Simulation summary

compound  symmetry  case  theory  remark  result
SnZr$_3$  Pm$\bar{3}$m, No. 221  -  DFT-PBEsol  -  bulk modulus 110 GPa
CaSe$_4$Y$_2$  P2/m, No. 10  As$_\text{Se}$ (4-fold site), 1 in 16  DFT-PBEsol  -  theoretical gap between filled and empty levels 0.000 eV
Ba$_2$SSe$_3$  P1, No. 1  P$_\text{Se}$ (site 2 of 3), 1 in 18  r²SCAN+D4  doubtful: it includes the strain energy of another functional's geometry  substitution energy 1.3 eV
AgHS  Ama2  (110) surface, 4.3 Å film  DFT (LDA)  -  ionization potential 5.3 eV
Ag$_2$Au$_4$HgInMg$_4$  P2/m, No. 10  -  DFT (LDA)  doubtful: it includes the strain energy of another functional's geometry  energy of mixing from Mg4Ag6InHg and Mg4Au6InHg in the P2/m structure -33.21 meV/atom
O$_3$SrTi  R$\bar{3}$c, No. 167  neutral V$_\text{Ti}$, 40-atom cell  DFT-PBEsol  doubtful: the moment doesn't fit the electron count, so bands are partly filled on this k-mesh  net spin moment of the cell 3.333 μB; largest spin moment on one atom 0.389 μB
CdS$_2$Te$_2$Zn$_3$  Cm, No. 8  Ga$_\text{Zn}$ (site 6 of 6), 1 in 12  DFT-HSE06  -  theoretical gap between filled and empty levels 0.000 eV
Ni3Ti-type Pd$_3$Ti  -  Li$_\text{Pd}$ (site 2 of 2), 1 in 36  DFT-HSE06  -  substitution energy 0.9 eV
Br$_5$CdCs$_3$  I4/mcm, No. 140  Al$_\text{Cd}$, 1 in 4  HSE06+SOC  -  theoretical widest gap near the Fermi level 3.208 eV; theoretical gap between filled and empty levels 0.733 eV; net spin moment of the cell 0.999 μB; largest spin moment on one atom 0.278 μB; largest orbital moment on one atom, in size 0.001 μB
MoO$_{12}$Sc$_4$W  Amm2, No. 38  -  DFT-r2SCAN  doubtful  hole mass (harmonic mean over directions) 1.907 m_e
MoPt$_{14}$V  P4/mmm, No. 123  neutral vanadium on the platinum site (site 5 of 5), 32-atom cell  DFT-r2SCAN  -  density of states within about 0.4 eV of the Fermi level 0.895 states/eV per atom; spin polarisation near the Fermi level 19.57 %; net spin moment of the cell 3.571 μB; largest spin moment on one atom 1.579 μB
Bi$_2$NaO$_6$Ru  P2$_1$/c, No. 14  (001) surface, 4.0 Å film  PBEsol+DMFT  not the ground state  largest lasting moment of a d shell in the paramagnet 2.302 μB; largest instantaneous moment of a d shell 2.626 μB